aqueous-phase oxidation of the Ge-Ge bond of Ge(GeH₃)₂(OH)-GeH₃ (Ge cluster model) by H₂O₂ + HF, 3 further explicit waters, etchant at 1 mol/L, its parts already together, multistep oxidation | r²SCAN-D4/SMD//B3LYP-D4 (remark: this method missed its lab check; ωB97M-V's barriers for Ge and SiGe are far above those from measured etch rates) | Δ‡G at 25 °C (greatest increase from the reactants or any preceding local minimum) 98.8 kJ mol⁻¹ | log10 of the per-bond transition state theory rate in s⁻¹ at 25 °C with 1 M preformed etchant complex -4.5
amorphous In-Ga-Zn oxide (In:Ga:Zn = 2:3:1), In atom (bonded to 6 O; to 5 O without the defect; 3.56 Å from the defect) at an O vacancy with one H 2.5 Å away (charge -1; as H on metal; the missing O was bonded to 2 Ga and 1 Zn; the metals nearest to the vacant site are Ga at 1.4 Å, Zn at 1.6 Å, Ga at 2.9 Å, Ga at 3.4 Å and Zn at 3.4 Å) | r²SCAN (remark: such values missed their lab check, which had only other elements; a learned potential made the glass; metals trap two of the electrons, and in HSE06 such forms are almost never as stable as charge +1) | ¹¹⁵In C_Q -320 MHz | asymmetry parameter η of the electric field gradient tensor 0.66
zincblende SiGe, Cr in an interstitial position, an ordered alloy, charge +1, spin 5/2, about Td symmetry, nucleus: Si with 4 Ge at 2.40 Å, 4.62 Å from the atom with the most spin, mean of 12 alike | PBEsol on HSE06 geometries | net unpaired spin inside the atomic Voronoi polyhedron 0.010 electrons
amorphous InGaZnO₄ (a-InGaZnO₄), Ga atom (bonded to 4 O; 3.96 Å from the defect) at an O vacancy holding one H (charge -1; as H on metal; the missing O was bonded to 2 In, 1 Ga and 1 Zn; nearest metals In at 1.8 Å, Zn at 1.9 Å, Ga at 2.3 Å, In at 2.6 Å and Zn at 3.0 Å) | LAK on r²SCAN geometries (remark: such values missed their lab check; a learned potential made the glass; it may ionize in a larger cell; metals trap two of the electrons, and in HSE06 such forms are almost never as stable as charge +1) | ⁷¹Ga C_Q 26.5 MHz
Fe_2 on clean Ge(100)-p(2×2) with buckled dimers, lowest form found, including any reaction with the surface | GGA-PBEsol (remark: the same calculation in r2SCAN+rVV10 missed its lab check; an atom lies within the surface; it reacts with the surface, and a lower structure may well be missing) | formation energy per atom relative to the bulk metal 1.00 eV | E_bind per atom, free-atom reference (positive = stable) 4.66 eV
zeta-niobia, Cr in an interstitial position | r²SCAN | d_min(Cr–O), q = +6 1.65 Å | d_min(Cr–O), q = +5 1.65 Å | d_min(Cr–O), q = +4 1.76 Å | d_min(Cr–O), q = +3 1.91 Å | d_min(Cr–O), q = +2 1.94 Å | d_min(Cr–O), q = +1 1.92 Å
alpha-Al2O3 in R-3c, N on O's site next to interstitial Cu, charge +1, spin 1/2, about C1 symmetry | r²SCAN on HSE06 geometries | N↑ − N↓ summed over all Al atoms 0.01 electrons | N↑ − N↓ summed over all Cu atoms 0.56 electrons | N↑ − N↓ summed over all N atoms 0.20 electrons | N↑ − N↓ summed over all O atoms 0.23 electrons
Tm-doped polar orthorhombic HfO₂ (Pca2₁) with Tm on 6.25% of cation sites and charge-compensating vacancies on 1.56% of O sites, stress-free, one quasi-random Hf30Tm2O63 cell, uniform polarization reversal with oxygen crossing the cation planes, through Pbcm | DFT-LDA (remark: not checked against measurements) | ferroelectric switching barrier 164.0 meV per formula unit | energy offset of the reversed-polarization state from the starting state, without dopant migration 2.5 meV per formula unit | half the switched polarization along c 66.9 μC/cm2
pristine NiSi(010) in the Pnma setting with b as the smallest lattice parameter, surface Ni atom (bonded to 6 Si, and to Ti of the adsorbate; 1.3 Å below the adsorbate-free surface's top heavy atom; one of 2 alike) beside reacted TiI4 (split into I2Ti (on Ni and Si), I (on Si) and I (on Ni)), coverage 0.89 per nm² | PBEsol ΔSCF on r²SCAN+rVV10 geometries (remark: its lab check passed, but had no case like this; the thin slab distorts; the surface is metastable, as it has a lower form; its calibration, in a metal, may not carry over; other products may be lower) | binding energy of the Ni 2p3/2 photoemission line (zero at the Fermi level, calibrated using one measured line) 853.17 eV
a free-standing (010) film of 6 cation layers cut from antipolar orthorhombic (Pbca) ZrO2, indexed on a 10.1 × 5.3 × 5.1 Å cell, with 2 × (O replaced by NH) on each face per 51 Å² cell | r²SCAN+rVV10 (remark: not checked against measurements; the bare film is only metastable; sensitive to the arrangement of H) | ionisation potential shift relative to the clean slab (measured from the bulk valence band maximum, averaged over the two faces) -1.20 eV
GaSb (F-43m) with O replacing 1.56% of the Sb atoms (2.7×10²⁰ cm⁻³), periodic array of neutral dopants, at the undoped r2SCAN+rVV10 lattice, site symmetry 3m, no spin-orbit coupling | TASK on r²SCAN geometries (remark: not checked against measurements; another form is close in energy, and other methods may prefer it; the conduction band edge is ill-defined) | doping-induced energy shift of the fourth-lowest CBM-derived level 0.380 eV | weight in the spectral function of the fourth-lowest split conduction-band-edge level 8 %
wurtzite zinc(II) oxide, P on the O site, net spin 0 μB at charge +3 and 1 μB at charge +2, in a metastable form at charge +3 | HISS (remark: the same atoms are lower as another defect; it has rearranged away from the named sites; one charge is never the lowest (negative U)) | mass-weighted lattice relaxation ΔQ between the +3 and +2 charge states 17.42 amu^½ Å | maximum ionic displacement between the +3 and +2 charge states 1.74 Å